Computed values

When Fe on Al's site in wurtzite AlN (space group P63mc) (charge +1, spin 2, about C3v symmetry, nucleus: Al with 4 N at 1.88 to 1.94 Å, 3.06 Å from the atom with the most spin, mean of 3 alike) is calculated with DD-PBE0 on HSE06 geometries, the ²⁷Al quadrupolar coupling constant is 6.16 MHz and the spin density integrated over the atom's Voronoi cell is 0.004 electrons. We ran RPBE on r2SCAN geometries on solute Sb atoms in hexagonal tungsten monocarbide (space group #187) (Δμ_i ≤ 0 and vacancy E_f ≥ 0 as the only bounds on the rich limits, no limits from other compounds) (remark: the same calculation in r2SCAN missed its lab check) and found that its activation energy for W-vacancy-mediated diffusion at equilibrium under W-rich conditions, referenced to the most stable site is 9.37 eV, its equilibrium E_a for C-vacancy-assisted diffusion from the ground-state site, W-rich is 7.70 eV, its equilibrium E_a for W-vacancy-assisted diffusion from the ground-state site, C-rich is 8.97 eV and its activation energy for C-vacancy-mediated diffusion at equilibrium under C-rich conditions, referenced to the most stable site is 8.91 eV. When F on O's site next to Ti on Hf's site in monoclinic HfO2 (space group P21/c) (charge 0, spin 1/2, on the O site with 3 Hf at a mean 2.08 Å, about C1 symmetry, nucleus: Hf with 7 O at 2.06 to 2.26 Å, 3.33 Å from the atom with the most spin) is calculated with PBEsol on HSE06 geometries, the spin density integrated over the atom's Voronoi cell is 0.004 electrons. We ran LDA + Kubo-Greenwood on PBEsol geometries on amorphous Ni45Al30N25 (melt-quenched, begun with parallel moments, atoms at rest, two spin channels in parallel) (remark: the same calculation in PBEsol missed its lab check on glasses; spin mixing could raise it; the true value may be far higher, owing to localization; its elements have begun to separate, so it may depend on the cell's size; a learned potential made the glass) and found that its resistivity at 0 K is 279 μΩ cm. We ran r2SCAN with half a core hole on an O atom (neighbours Ga at 1.87 Å (which has 4 O), Zn at 2.07 Å (5 O), In at 2.18 Å (5 O), In at 2.18 Å (6 O)) in a-In–Ga–Zn–O with cation ratio In:Ga:Zn = 10:1:1 (pristine, quenched model 5, 1 eV broadening, energies calibrated against the measured ZnO peak) (remark: such values missed their lab check; a learned potential made the glass) and found that its oxygen K-edge photoabsorption onset (defined by σ reaching 0.25 Mb) is 532.49 eV, its intensity-weighted mean energy of the O K-edge absorption (528–548 eV) is 538.92 eV, its O K-edge XAS peak position (1st of 3 peaks) is 535.8 eV, its position of the 2nd of 3 oxygen K-edge absorption peaks is 544.9 eV and its photon energy at the 3rd of 3 O K-edge absorption maxima is 546.7 eV. We ran r2SCAN-D4/SMD//B3LYP-D4 on the aqueous cleavage of the Ti-O bond of Ti(OH)3-OTi(OH)3 (a cluster model of TiO2) by water (2 further explicit waters, in pure water, hydrolysis) (remark: this method missed its lab check; the metal has fewer neighbors than in many solids, so may react far more easily than its film; the metal may hold too few waters; ωB97M-V's barriers on metals are below measured ones; forms with a further bridge, which can be much lower, were left out) and found that its activation free energy at 25 °C (largest rise from the reactants or any earlier minimum) is 35.3 kJ mol⁻¹ and its per-bond log10 TST rate (rate in s⁻¹) in water alone at T = 25 °C is 6.6. When gaseous ScEt2(NH2) (name: amidodiethylscandium) is calculated with binary-encounter-Bethe (BEB) theory on G0W0 levels//ωB97X-D3(BJ) (remark: not checked against measurements), the total electron-impact ionization cross section at 70 eV is 20.2 Å², the total electron-impact ionization cross section at 100 eV is 19.4 Å², the total electron-impact ionization cross section at 200 eV is 15.2 Å², the total electron-impact ionization cross section at 500 eV is 8.84 Å² and the total electron-impact ionization cross section at 1000 eV is 5.34 Å². We ran DD-PBE0 on F occupying the oxygen site in a-In2O3 (at the oxygen site whose three bonds to indium measured 2.09, 2.10 and 2.17 Å before defect formation) (remark: a learned potential made the glass; not checked against measurements; one site in one model) and found that its Fermi level, counted upwards from the conduction band minimum, at which the ion takes two electrons and parts into a neutral O vacancy and a distant ion (charge +1) is 1.01 eV. We ran r2SCAN+rVV10 on the band of the Ru-O stretch of O bonded to Ru (one mode per cell) at the reacting site after the step RuO4 → RuO3* + O* on bare Ir(111) (1.0 nm² cell) (remark: the product may have lower forms) and found that its d_avg of the bonds involved in the stretching mode is 1.669 Å and its longitudinal Cartesian force constant between the bonded atoms is 44.1 eV/Å². We ran RPBE at r2SCAN's lattice on interstitial H in zinc-blende GaP (space group F-43m) (charge +1, C3v symmetry, local vibrational mode: the highest of 4, mainly a stretch of P-H) (remark: rough, as the stretch pulls hard on its neighbours) and found that its harmonic vibrational frequency (64-site supercell, single k-point) is 2369 cm^-1. We ran rev-vdW-DF2 on an ordered monolayer of the thiol C4H10S (R-SH → RS* + H*, R = butyl, H* on a surface anion) on bare m-ZrO2(-111) surface (4.51 molecules/nm², 2 per cell) (remark: this kind of calculation missed its lab check; such tilts were far too large; protons moved, so the layer isn't quite the equation's product) and found that its average chain tilt angle with respect to the surface normal is 19.5 °. We ran r2SCAN+rVV10//rev-vdW-DF2 on Ni(iPr-amd)2 adsorbed on Ni/Si-terminated NiSi(010) (axes b < a < c) (iPr-amd: N,N'-diisopropylacetamidinate) (remark: the same calculation in rev-vdW-DF2 missed its lab check on binding energies; the surface itself rearranges) and found that its harmonic free energy of adsorption at 10 Pa and 200 °C is -2.34 eV, its harmonic free energy of adsorption at 10 Pa and 300 °C is -1.97 eV and its harmonic free energy of adsorption at 10 Pa and 400 °C is -1.61 eV. We ran ωB97M-V/SMD//B3LYP-D4 with no outer waters on the aqueous conversion of [Ba(C6H5O2)(H2O)8]⁺ (capped square antiprismatic, singlet, ligand bound by 1 phenolic O, protonated at phenolic O) to [Ba(C6H5O2)(H2O)6]⁺ (pentagonal bipyramidal, singlet, ligand bound by 1 phenolic O, protonated at phenolic O) (balanced by liquid water; ligand, in any protonation state: catecholate) (remark: not checked against measurements) and found that its standard free energy change ΔG° at 25 °C is -4.5 kJ mol⁻¹. We ran ωB97M-V//r2SCAN+rVV10 on the reaction O-SiMe3* + OH → O-SiMe2(OH)* + Me (ligand's substitution by a radical; following O-H* + SiMe3(NMe2) → O-SiMe3* + HNMe2; the grafted Si is bonded to one O of the surface) on low-cristobalite SiO2(101) with 4.9 single silanol groups per square nanometre (1.63 nm² supercell) (remark: not checked against measurements; a barrierless path may exist; other bonds change too) and found that its forward barrier from an intermediate state is 1.24 eV. When Y,V co-doped antipolar orthorhombic Pbca HfO2 with 9.38% Y and 9.38% V on the cation sites (zero pressure, one Hf26Y3V3O64 SQS) is calculated with HSE06 on r2SCAN+rVV10 geometries (remark: not checked against measurements), the theoretical energy gap (counting any defect levels) is 3.00 eV. We ran r2SCAN + T-matrix on B-site Al (AlB) in zinc-blende boron monophosphide (charge state q = 0) (remark: not checked against measurements) and found that its lowest resonant phonon-scattering frequency, sharp or broad, from the scattering phase shifts is 6.2 THz. We ran r2SCAN on HSE06 geometries on Ga on Al's site next to a vacancy of Al in alpha-Al2O3 (space group R-3c) (charge -2, spin 1/2, about C1 symmetry, nucleus: O with 3 Al at 1.77 to 1.85 Å, 2.71 Å from the atom with the most spin) (remark: in a test radical the isotropic part was over 25% off the all-electron value) and found that its a_iso(¹⁷O) is -5.80 MHz and its ¹⁷O dipolar hyperfine coupling T (A∥ = a_iso + 2T) is -5.93 MHz. When gaseous SnCl3(OCH2CF3) (name: trichloro(2,2,2-trifluoroethoxo)tin) is calculated with G0W0@ωB97X-D3(BJ)//ωB97X-D3(BJ), the ionisation energy of occupied level 1, counted from the highest, degenerate levels grouped is 11.8 eV. We ran PW6B95-D3(BJ)//ωB97X-D3(BJ) on the post-reactive complex for Rh(CH3)F5 + Al(CH3)3 → Rh(CH3)2F4 + Al(CH3)2F (ligand exchange, gas phase) (spin multiplicity 4) (remark: not checked against measurements; a species has a lower, rearranged form; a species is a high-lying quartet, not what would really form) and found that its enthalpy relative to the separated reactants at 298 K is -576.6 kJ mol⁻¹. We ran PBE0-D3(BJ)/SMD//B3LYP-D4 on the aqueous cleavage of the Ga-O bond of [Ga(OH)3-OSi(OH)3]⁻ (a cluster model of a silicate of Ga) by HF2⁻ (3 further explicit waters, etchant at 1 mol/L, a path on which the metal first binds the new group) (remark: this method missed its lab check; continuum solvation is poor at so high a charge; the metal has fewer neighbors than in many solids, so may react far more easily than its film; the metal may hold too few waters; ωB97M-V's barriers on metals are below measured ones; forms with a further bridge, which can be much lower, were left out) and found that its activation free energy at 25 °C (largest rise from the reactants or any earlier minimum) is 39.9 kJ mol⁻¹ and its log10 of the reaction rate per bond in 1/s from the Eyring equation at 25 °C with 1 M etchant is 5.8. When an interstitial silver impurity in amorphous hydrogenated carbon (a-C:H, 36% H) (E_F halfway between the valence and conduction band edges) is calculated with r2SCAN+rVV10 on r2SCAN geometries (remark: not checked against measurements; the glass is a bond-switching model; charge or spin leaves the guest in some cells; an electronic state is unsure), the lowest-energy charge state is 0.00 e. We ran DLPNO-CCSD(T)/CBS//B3LYP-D4 plus ωB97M-V/SMD solvation with no outer waters and a literature proton hydration energy on the aqueous equilibrium [Ag(C2H4NO2)(H2O)3] ⇌ [Ag(C2H4NO2)(OH)]⁻ + 2 H2O + H⁺ (ligand, in any protonation state: glycinate) (remark: the same calculation in ωB97M-V/SMD missed its lab check; the method's mean absolute error on like measurements is 4.4 log units) and found that its ionisation constant pKa at 25 °C is 8.5. When the gas-phase ligand-exchange reaction W(CH3)6 + SiH3N(CH3)2 → W(N(CH3)2)(CH3)5 + SiH3CH3 is calculated with ωB97X-D3(BJ) (ωB97X-V for some structures), the Δ_rS(298 K, 1 bar) is -21.1 J/(mol K) and the ΣZPE(products) − ΣZPE(reactants) is -0.6 kJ mol⁻¹. We ran HSE06 hybrid DFT on Si on Al's site next to a vacancy of O in rhombohedral LaAlO3 (space group R-3c) (in its lowest form at each charge) (remark: rough, as the host's stress is far from linear; the pair may not be bound; not checked against measurements) and found that its pressure coefficient of ε(+3/+2) − E_V is -13 meV/GPa and its ∂(E_CBM − ε(+3/+2))/∂P is 4 meV/GPa. When an O vacancy with added N near the interface of amorphous HfO2 on amorphous InGa3Zn2O8 (5.8 Å into the amorphous HfO2 from interface 1) is calculated with r2SCAN meta-GGA (remark: one site in one model; a lower structure may be missing; includes a wider rearrangement of the stack; not checked against measurements), the dissociation energy for release of a free N atom, E_F = E_VBM of a-InGa3Zn2O8 is 5.98 eV and the energy gain on capture of a free N atom (positive if bound), Fermi level at the centre of the a-InGa3Zn2O8 gap is 3.42 eV. When a substitutional Be atom (BeC) in cubic carbon (space group #227) (charge 0, spin 1, about Cs symmetry, nucleus: Be with 4 C at 1.61 to 1.74 Å, part of the defect, 1.74 Å from the atom with the most spin) is calculated with PBEsol on HSE06 geometries, the isotropic hyperfine coupling constant for ⁹Be is 0.45 MHz, the axial hyperfine constant (A∥ − a_iso)/2 of the ⁹Be nucleus is 1.44 MHz, the ⁹Be quadrupole coupling constant is -1.48 MHz and the spin density integrated over the atom's Voronoi cell is 0.199 electrons. We ran HSE06 on r2SCAN geometries on an O atom (bonded to 4 Zn at 1.94 to 2.16 Å) in amorphous Ga-Zn mixed oxide with a molar Ga-to-Zn ratio of 1:5 (defect-free, melt-quenched sample 7) (remark: such values missed their lab check; a learned potential made the glass) and found that its ¹⁷O NMR quadrupolar coupling parameter C_Q is 2.63 MHz. We ran HISS on interstitial oxygen close to the interface of a-Al2O3 on 1L MoS2 (2.1 Å into the amorphous Al2O3 from interface 1, bonded to 1 Al + 1 O at charge +2, bonded to 2 Al + 1 H at charge -2, Fermi level at the VBM of monolayer MoS2, against O2 molecules) (remark: one site in one model; not checked against measurements) and found that its formation energy of the defect with charge q = 0 is 1.32 eV. We ran RPBE on r2SCAN geometries on In diffusion by exchange with a vacancy in cubic tantalum(IV) carbide (space group #225) (at a C lattice site with a paired C vacancy, rich limits bounded by the pure elements or by spontaneously forming vacancies, no competing compounds included) (remark: the same calculation in r2SCAN missed its lab check; diffusion in real samples may be far faster) and found that its E_a for diffusion, equilibrium c_v, Ta-rich is 2.69 eV and its E_a for diffusion, equilibrium c_v, C-rich is 3.11 eV. When an MFM capacitor at V = 0 (film: Pca21 HfO2 (001), both electrodes: Mo (110)) (8 cation planes thick, bcc Mo strained to fit the film, abrupt single-domain model, polarization counted from cubic fluorite, polarized from bottom to top, with one O moved from the film's outermost layer into the electrode at the bottom interface, one per 79 Å², neutral cell) is calculated with r2SCAN+rVV10 (remark: not checked against measurements), the distance of the closest oxygen atom from the vacancy site in the optimised geometry is 2.34 Å, the distance of the closest molybdenum atom from the vacancy site in the optimised geometry is 1.98 Å, the distance of the closest hafnium atom from the vacancy site in the optimised geometry is 2.27 Å and the shortest O–Mo separation of the relocated O after relaxation is 2.00 Å. When the ligand transfer F* + AlCl(CH3)2 → CH3* + AlFCl(CH3), which hands CH3 to a top Al atom (originally bonded to 5 F) on α-AlF3(01-12) at its fivefold site (1.92 nm² cell) is calculated with r2SCAN+rVV10 (remark: not checked against measurements), the ΔE_min of the bound states found relative to the separated reactants is -2.30 eV and the reaction energy from the most stable bound state found to the separated products is 3.19 eV. When a free-standing (110) film of 6 cation layers cut from rutile (P42/mnm) TiO2 (2×1 cell, bare, doped with 2 N for O and 1 O vacancy per 38 Å² cell, dopants in the outermost cation layer) is calculated with r2SCAN+rVV10 (remark: not checked against measurements; the k-mesh can miss a band edge), the ionization energy (IE) on the side nearer the dopant atoms is 6.56 eV, the ionization energy at the surface far from the dopants is 7.37 eV, the χ (dopant-side surface) is 4.49 eV, the E_EA at the face opposite the dopant side is 5.30 eV and the theoretical energy gap (counting any surface states) is 2.07 eV.